crystal	space group	case	theory	remark	result
fully H-terminated diamond(111), one H per top-layer C	-	Hf atom (in Cl3Hf; bonded to 3 Cl, and to C of the surface) of the adsorbed product of the step C-H* + HfCl4 → C-HfCl3* + HCl, at a coverage of 1.14/nm²	HSE06 ΔSCF on r2SCAN+rVV10 geometries	its lab check passed, but had no case like this; its calibration, in a metal, may not carry over; the product may have lower forms; less sure, as electrons probably drifted into a level that the hole pulls down; less sure for a transition metal in a compound	core-level Hf 4f7/2 binding energy (from the vacuum level of the adsorbate-free surface, calibrated to one measured line) 21.55 eV
formation of solid Mo<sub>5</sub>Si<sub>3</sub> via 5 MoCl<sub>4</sub>(g) + 32 SiHCl<sub>3</sub>(g) → Mo<sub>5</sub>Si<sub>3</sub>(s) + 29 SiCl<sub>4</sub>(g) + 16 H<sub>2</sub>(g)	-	-	CCSD(T) with measured sublimation enthalpies and rev-vdW-DF2's formation energy of the solid	-	reaction enthalpy at 298 K -21.51 eV
cubic In<sub>2</sub>O<sub>3</sub>	-	V<sub>In</sub>–Hf<sub>In</sub> center, charge -1, spin 1/2, on the In site with 6 O at a mean 2.18 Å and the In site with 6 O at a mean 2.19 Å, about C1 symmetry, nucleus: Hf with 6 O at 1.97 to 2.24 Å, part of the defect, 5.39 Å from the atom with the most spin	DFT-HSE06	this charge is never the stable one; the isotropic part lacks core polarization	isotropic ¹⁷⁷Hf hyperfine coupling a -0.03 MHz; axial ¹⁷⁷Hf hyperfine coupling b (A∥ = a + 2b) 0.02 MHz
rutile SnO<sub>2</sub>	P4<sub>2</sub>/mnm	H<sub>i</sub>–In<sub>Sn</sub> center, charge +1, spin 1/2, about C1 symmetry, nucleus: O with 2 Sn at 2.17 to 2.18 Å and 1 In at 2.30 Å, with the most spin	r2SCAN on HSE06 geometries	-	quadrupole coupling eQVzz/h of ¹⁷O -8.60 MHz; net spin on the atom (in its Voronoi cell) 0.677 electrons
α-cristobalite SiO<sub>2</sub>(101) surface with 2.4 OSi(CH3)3 and 2.4 OH groups per nm²	-	C atom (in a molecule with no bond to the surface; bonded to 2 C; one of 2 alike) of intact adsorbed 3-hexyne, at a coverage of 0.61/nm²	HSE06 ΔSCF on r2SCAN+rVV10 geometries	not checked against measurements; one of several forms of this termination; at best metastable, as a reacted form is lower	core-level C 1s binding-energy shift (relative to C bonded to 2 C in gaseous hexyne) -0.37 eV
aqueous binding of C<sub>6</sub>H<sub>4</sub>O<sub>2</sub>²⁻ to [VO(H<sub>2</sub>O)<sub>5</sub>]²⁺ yielding [VO(C<sub>6</sub>H<sub>4</sub>O<sub>2</sub>)(H<sub>2</sub>O)<sub>3</sub>] + 2 H<sub>2</sub>O	-	ligand, in any protonation state: catecholate	r2SCAN-D4/SMD//B3LYP-D4 with no outer waters	the same calculation in ωB97M-V/SMD missed its lab check; the method's mean absolute error on like measurements is 10.1 log units	log10 of the binding constant at 25 °C 41.2
SiC	F-43m	N_C at the perfect screw dislocation, Burgers vector 1/2⟨110⟩, line along ⟨110⟩, core structure: glide set, reconstructed with a double period, one defect per 12.3 Å of line	HSE06 on r2SCAN geometries	the same calculation in r2SCAN missed its lab check in Si; for the charge and state that HSE06 prefers	binding energy to the dislocation (positive if they attract, charge +1) 0.35 eV
a Se vacancy with added H near the interface of amorphous Al2O3 on monolayer WSe2	-	1.6 Å into the monolayer WSe2 from interface 1	HSE06+D3(BJ)	one site in one model; includes a wider rearrangement of the stack; not checked against measurements	binding energy (positive if bound) relative to a free H atom (charge -1 before and after) 2.79 eV; binding energy (positive if bound) relative to a free H atom (charge -2 before and after) 2.65 eV; binding energy (positive if bound) relative to a free H atom (Fermi level at the CBM of monolayer WSe2) 2.79 eV
diffusion of the pair of substitutional Ti and a vacancy on Si sites along the (011) twin boundary in MnP-type NiSi	-	-	DFT-r2SCAN	not checked against measurements	segregation energy from the same defect in bulk NiSi (negative if bound) -0.37 eV
a-InGaZnO (In:Ga:Zn = 2:1:3)	-	O atom (bonded to 1 Ga and 2 Zn; 2.97 Å from the defect) at an O vacancy holding one H (charge -1; as H on metal; the missing O was bonded to 2 In and 2 Zn; nearest metals Zn at 1.8 Å, Zn at 1.9 Å, In at 2.4 Å, In at 3.1 Å and Zn at 3.5 Å)	DFT-r2SCAN	not checked against measurements; a learned potential made the glass; the structure isn't a minimum in HSE06; it may ionize in a larger cell; metals trap two of the electrons, and in HSE06 such forms are almost never as stable as charge +1; without the cell's charged background, about 0.2 eV higher per unit of positive charge; with the core hole its sign may differ	initial-state O 1s binding-energy shift (relative to its element's mean in the defect-free film) 0.26 eV; initial-state O 1s binding-energy shift (relative to the same atom without the defect) -0.12 eV
HCO* → CH* + O* step on a η2-CuAl(001) slab with Al/Cu termination, Miller indices referred to axes b < c < a	-	-	harmonic transition-state theory on RPBE//rev-vdW-DF2	-	log10 of the forward rate constant in s⁻¹ (200 °C) 4.8; log10 of the forward rate constant in s⁻¹ (300 °C) 6.2; log10 of the forward rate constant in s⁻¹ (400 °C) 7.2; log10 of the backward rate constant in s⁻¹ (300 °C, per site at unit coverages) -1.2
Re	P6<sub>3</sub>/mmc	tensile loading in the [10-10] direction, uniaxial stress state	DFT-PBEsol	the same calculation in r2SCAN missed its lab check; in r2SCAN the structure is unstable, or nearly so, even before it's strained; earlier instabilities weren't tested	ideal tensile strength (first peak of the true stress) 48.5 GPa
elementary step MoO<sub>2</sub>Br<sub>2</sub>* → MoO<sub>2</sub>Br* + Br* on Br-covered Mo(321) with 6.3 preadsorbed Br atoms per nm²	-	surface cell area 1.11 nm²	harmonic transition-state theory on optB88-vdW//rev-vdW-DF2	the same calculation in rev-vdW-DF2 missed its lab check on clean surfaces' barriers; the layer rearranges into a higher form than its reference, and a lower one may exist; the saddle has no imaginary mode on a rigid slab; may be too fast, as any rise to the separated fragments isn't counted	log10 of the forward rate constant in s⁻¹ (200 °C) 8.5; log10 of the forward rate constant in s⁻¹ (300 °C) 9.2; log10 of the forward rate constant in s⁻¹ (400 °C) 9.7
interstitial hydrogen near the interface between amorphous La<sub>2</sub>O<sub>3</sub> and the underlying amorphous HfO<sub>2</sub>	-	d = 5.2 Å from interface 1 into a-HfO<sub>2</sub>, bonding: 1 O (q = +1), 3 Hf (q = -1)	HISS	one site in one model; shallow levels aren't counted	stable charge with the Fermi level at the VBM of amorphous La2O3 1 e; stable charge with the Fermi level at the CBM of amorphous La2O3 -1 e
β-Ga2O3	C2/m	Be on Ga's site next to Li on Ga's site, charge 0, spin 1/2, on the Ga site with 4 O at a mean 1.84 Å and the Ga site with 4 O at a mean 1.84 Å, about C1 symmetry, nucleus: Ga with 4 O at 1.82 to 1.87 Å, 1.87 Å from the atom with the most spin	DD-PBE0 on HSE06 geometries	-	quadrupole coupling eQVzz/h of ⁶⁹Ga -21.1 MHz; net spin on the atom (in its Voronoi cell) -0.004 electrons
Br/Si(100)-(2×1) (two Br per dimer, one on each atom)	-	one impact of a neutral 5 eV Cl atom, incident along the surface normal, on a trajectory passing 0.93 Å from the Br atom 2.1 Å above the top and 0.70 Å from the Si atom at the top, substrate at 0 K, depth measured down from the topmost host atom, negative above it	r2SCAN molecular dynamics	one trajectory, not a mean	gain in potential energy (at 279 fs) 1.97 eV; gain in potential energy (at 447 fs) 1.56 eV
OH- and H-passivated Ge(100)-2×1 (one of each per dimer, OH lining one side of the row and H the other)	-	surface O atom (bonded to H, and to Si of the adsorbate; donating an H bond to O; 0.2 Å above the adsorbate-free surface's top heavy atom) beside reacted SiH2Cl2 (split into Cl2H2OSi (with OH from the slab, with no bond to the surface) and H (on Ge)), at a coverage of 0.78/nm²	HSE06 ΔSCF on r2SCAN+rVV10 geometries	its lab check passed, but had no case like this; other products may be lower	core-level O 1s binding energy (from the vacuum level of the adsorbate-free surface, calibrated to one measured line) 536.88 eV
Ta(CH<sub>3</sub>O)<sub>4</sub>(NH<sub>2</sub>) on N-terminated ε-TaN(10-11)	-	-	RPBE//rev-vdW-DF2	the same calculation in rev-vdW-DF2 missed its lab check; a bond is so stretched that an adsorbate may be little more than its pieces; some starts fell apart, so it may be short-lived	formation energy (against Ta(s), CH4(g), H2O(g), NH3(g) and H2(g)) 0.38 eV
BaSnO3	Pm-3m	cubic perovskite structure, in tension along [111], other stresses relaxed	DFT-r2SCAN	-	true tensile stress (at 1% tensile strain) 2.51 GPa; true tensile stress (at 2.5% tensile strain) 6.08 GPa; true tensile stress (at 5% tensile strain) 11.6 GPa; true tensile stress (at 7.5% tensile strain) 16.5 GPa; true tensile stress (at 10% tensile strain) 20.9 GPa
bare zinc-blende ZnS(110)	-	etch step HF(g) → F (on 1 Zn) + H (on 1 S), with the surface's Zn-S parted (HF splitting its H-F bond, starting over Zn and S), 1.22 nm² cell	RPBE//r2SCAN+rVV10	not checked against measurements	activation barrier (from the adsorbed state) 0.85 eV; transition-state energy (relative to the separated reactants) 0.61 eV
RuAl(110) (clean surface)	-	Ru atom (bonded to 4 C, and to 2 Ru and 2 Al of the surface) of intact adsorbed (benzene)(1,3-cyclohexadiene)ruthenium, at a coverage of 1.00/nm²	r2SCAN ΔSCF on r2SCAN+rVV10 geometries	its lab check passed, but had no case like this; partly dissociated, with a bond stretched by over 18%; its calibration, in a metal, may not carry over; at best metastable, as a reacted form is lower; less sure for a transition metal in a compound	core-level Ru 3d5/2 binding energy (from the Fermi level, calibrated to one measured line) 279.45 eV
Hf<sub>0.5</sub>Zr<sub>0.5</sub>O<sub>2</sub> in the antipolar Pbca structure, dual-substituted on the cation sublattice with 6.25% Al and 6.25% P	-	fully relaxed, single Hf<sub>14</sub>Zr<sub>14</sub>Al<sub>2</sub>P<sub>2</sub>O<sub>64</sub> SQS	DFT (LDA)	not checked against measurements	energy relative to the polar Pca21 phase 25.9 meV per formula unit
aqueous species Pb(C<sub>4</sub>H<sub>3</sub>O<sub>6</sub>)(H<sub>2</sub>O)⁻	-	distorted seesaw, singlet, ligand bound by 1 alcohol O, 1 alcohol OH and 1 carboxyl O, protonated at coordinated alcohol O; ligand, in any protonation state: L-tartrate	ωB97M-V/SMD//B3LYP-D4 with no outer waters	-	HOMO energy -9.057 eV; LUMO energy (may be a diffuse state) 0.613 eV; continuum solvation energy -377.9 kJ/mol; dipole moment (about the center of mass) 22.53 D
wz-CdS (P6_3mc) with Br substituting on 6.25% of the S sites, 1.2×10²¹ cm⁻³	-	regular array of uncharged dopant atoms, r2SCAN+rVV10-optimized cell of the undoped host, spin-orbit effects omitted	HSE06 on r2SCAN geometries	this method missed its lab check	calculated change in the band gap (undoped host with as many electrons in jellium) -0.145 eV; rise of the absorption edge (undoped host with as many electrons in jellium) 1.536 eV; optical effective mass (undoped host with as many electrons in jellium) 0.469 m_e; unscreened plasma energy (undoped host with as many electrons in jellium) 1.92 eV
Al–N bond cleavage in Al(OH)<sub>2</sub>(H<sub>2</sub>O)-NHAl(OH)<sub>2</sub>(H<sub>2</sub>O) (AlN cluster model) by HF<sub>2</sub>⁻ and NH<sub>4</sub>⁺ in aqueous solution	-	extra explicit H2O: 3, etchant: 1 mol/L, preassociated, pathway: metal binds incoming ligand first	ωB97M-V/SMD//B3LYP-D4	this method missed its lab check; includes the metal's uptake of water; the metal may hold too few waters; forms with a further bridge, which can be much lower, were left out	Gibbs energy of the first transition state relative to the separated reactants (Al-F forms, 25 °C) -3.2 kJ/mol; Gibbs energy of the first intermediate relative to the separated reactants (with the bond whole and a new group other than water on the metal, 25 °C) -44.0 kJ/mol; Gibbs energy of the second transition state relative to the separated reactants (Al-F forms, 25 °C) -20.2 kJ/mol
gas-phase reaction HfI4 + cyclo[OSiH2OSiH2OSiH2OSiH2] → Hf(OSiH2OSiH2OSiH2OSiH2I)I3	-	second reactant: a molecular model of a siloxane ring of four Si; surface modeled: silica	r2SCAN-D4//ωB97X-D3(BJ)	not checked against measurements; the new group bends back onto the metal, which a surface may not allow	reaction enthalpy at 298 K -8.1 kJ/mol
CH<sub>2</sub>OH* → CH<sub>2</sub>* + OH* on Al-terminated Ni<sub>2</sub>Al<sub>3</sub>(10-11)	-	-	rev-vdW-DF2	this method missed its lab check	activation barrier from the adsorbed reactant 0.60 eV
Mo<sub>2</sub>C (molybdenum carbide)	Pbcn	N diffusing interstitially, kick-out configuration with N in place of C at the energy minimum, transport along the fastest axis [001], NH<sub>3</sub>/H<sub>2</sub> atmosphere with 1 bar of each gas, hypothetical dilute solution with no compound forming	r2SCAN+rVV10 + harmonic transition-state theory on rescaled r2SCAN geometries and vibrations	not checked against measurements; the lowest interstitial has a host atom off its site, which may take a high barrier to reach; in the undisturbed crystal it would dissolve less, bind to vacancies more strongly and perhaps move faster; one saddle of the network is mostly a move of host atoms, with an assumed prefactor; reaching this path from the most stable site may cost more	log10 of the permeability in atoms/(m s) (100 °C) -13.0; log10 of the permeability in atoms/(m s) (400 °C) 3.3; log10 of the permeability in atoms/(m s) (800 °C) 11.1
third transition state in the aqueous cleavage of the Ge-Ge bond of Ge(GeH3)(OH)2-GeH3 (a cluster model of germanium) by HF2⁻	-	1 further explicit water, etchant at 1 mol/L, associative path; at this point: 2 H transfers	B3LYP-D4/C-PCM	-	Ge-Ge distance (bond to the leaving group) 4.179 Å; magnitude of the imaginary frequency 1262 cm-1
reaction Al(CH3CH(CH2)CH3)(Cp)* → Al(CH3CH(CH2)CH3)* + (Cp)* on Al/Cu-terminated θ-CuAl2(101)	-	-	rev-vdW-DF2	this method missed its lab check	activation barrier from the adsorbed reactant 0.24 eV
gaseous ZnEt2(OH2)	-	name: aquadiethylzinc	binary-encounter-Bethe (BEB) theory on G0W0 levels//ωB97X-D3(BJ)	this method missed its lab check	peak total electron-impact ionization cross section 18.1 Å²
β-Si<sub>3</sub>N<sub>4</sub>(0001) with NH<sub>2</sub> and NH coverages of 6.0 and 6.0 nm⁻²	-	etch step (*N)2(*NH)SiF + HF(g) + H2O(g) → (*N)2SiF2···*NH2 + H2O(g) (HF adding across the Si-N back bond (to *NH), with H2O as the proton's relay; biaxially strained by -2%), 1.44 nm² surface cell	r2SCAN+rVV10	this method missed its lab check on barriers; other bonds change too	activation barrier (from the adsorbed state) 1.27 eV; transition-state energy (relative to the separated reactants) -0.10 eV; reverse barrier (from an intermediate) 0.81 eV; overall barrier (largest rise from any state to a later one, desorption included) 1.53 eV